formula; space group; method; result
triclinic dicalcium diborate; P-1, triclinic; DFT (r2SCAN); "mean Ca Bader volume 11.8 Å^3; mean B Bader volume 1.6 Å^3; mean O Bader volume 16.5 Å^3"
tetragonal ZrPdPtAu; I-4m2, tetragonal; DFT (r2SCAN); "mean Zr Bader volume 12.3 Å^3; mean Pd Bader volume 16.5 Å^3; mean Pt Bader volume 19.6 Å^3; mean Au Bader volume 18.8 Å^3"
RbLiCoCl4; P21/m; r²SCAN+U+rVV10; "mean Rb Bader volume 28.0 Å^3; mean Li Bader volume 3.8 Å^3; mean Co Bader volume 12.6 Å^3; mean Cl Bader volume 32.2 Å^3"
AgTeI3; P1; r²SCAN+rVV10; "mean Ag Bader volume 22.6 Å^3; mean Te Bader volume 31.8 Å^3; mean I Bader volume 44.1 Å^3"
tetragonal KBa2CoO4; I4/mmm, tetragonal; r²SCAN+U; "mean K Bader volume 17.5 Å^3; mean Ba Bader volume 23.5 Å^3; mean Co Bader volume 12.4 Å^3; mean O Bader volume 14.8 Å^3"
cubic NbIrZn2; F-43m, cubic; DFT (r2SCAN); "mean Nb Bader volume 13.4 Å^3; mean Ir Bader volume 21.5 Å^3; mean Zn Bader volume 12.2 Å^3"
orthorhombic VFeIrPt; Pmmm, orthorhombic; DFT (r2SCAN); "mean V Bader volume 9.2 Å^3; mean Fe Bader volume 10.2 Å^3; mean Ir Bader volume 17.8 Å^3; mean Pt Bader volume 17.8 Å^3"
orthorhombic Zr3Co3Ga; Cmcm, orthorhombic; DFT (r2SCAN); "mean Zr Bader volume 14.7 Å^3; mean Co Bader volume 16.9 Å^3; mean Ga Bader volume 16.1 Å^3"
monoclinic Cs3Y2BiTe6; C2/m, monoclinic; r²SCAN+rVV10; "mean Cs Bader volume 40.1 Å^3; mean Y Bader volume 16.8 Å^3; mean Bi Bader volume 26.6 Å^3; mean Te Bader volume 48.8 Å^3"
rhombohedral SrCaPdZn; R3m, rhombohedral; r²SCAN+rVV10; "mean Sr Bader volume 30.2 Å^3; mean Ca Bader volume 31.3 Å^3; mean Pd Bader volume 35.5 Å^3; mean Zn Bader volume 24.7 Å^3"
orthorhombic CaAu2Al; Pnma, orthorhombic; DFT (r2SCAN); "mean Ca Bader volume 13.7 Å^3; mean Au Bader volume 29.6 Å^3; mean Al Bader volume 8.9 Å^3"
orthorhombic NbPSe; Immm, orthorhombic; DFT (r2SCAN); "mean Nb Bader volume 12.8 Å^3; mean P Bader volume 18.2 Å^3; mean Se Bader volume 21.7 Å^3"
orthorhombic Rb2PbO3; Cmc21, orthorhombic; DFT (r2SCAN); "mean Rb Bader volume 26.1 Å^3; mean Pb Bader volume 17.0 Å^3; mean O Bader volume 17.7 Å^3"
Hf2AlN MAX phase; -; DFT (r2SCAN); "mean Hf Bader volume 14.4 Å^3; mean Al Bader volume 21.9 Å^3; mean N Bader volume 11.7 Å^3"
tetragonal SrGaN; P4/nmm, tetragonal; DFT (r2SCAN); "mean Sr Bader volume 17.5 Å^3; mean Ga Bader volume 20.1 Å^3; mean N Bader volume 18.4 Å^3"
Y12Si5S28; P1; DFT (r2SCAN); "mean Y Bader volume 14.5 Å^3; mean Si Bader volume 5.5 Å^3; mean S Bader volume 26.8 Å^3"